Computed values

- TaVW₄ (P4/mmm, #123): r2SCAN elastic stiffness constant C11 480 GPa, elastic stiffness constant C12 177 GPa, elastic stiffness constant C13 184 GPa, elastic stiffness constant C33 464 GPa, elastic stiffness constant C44 102 GPa, elastic stiffness constant C66 108 GPa
- Fe3B7O13I (R3c): r2SCAN+U heat of formation -2.34 eV per atom
- C₁₂H₉CdN₃O₄ (P1̄, #2): r2SCAN+rVV10 shifted to the HSE06 gap 589 nm refractive index along an indicatrix axis inclined at 9° to a 1.62, index of refraction at 24° to the b-axis for a wavelength of 589 nm 1.86, index of refraction at 589 nm for light polarized 33° from the c-axis 2.02
- CsRb₄CuP₂ (P6₃/mmc, #194): r2SCAN+rVV10 conduction-band density-of-states effective mass 0.31 m_0, N_C (300 K) 4.3e+18 cm⁻³, CB1–CB2 separation 0.66 eV, hole mass 3.0 m_0, m_dh* 5.0 m_0, effective density of states for holes at T = 300 K 2.8e+20 cm⁻³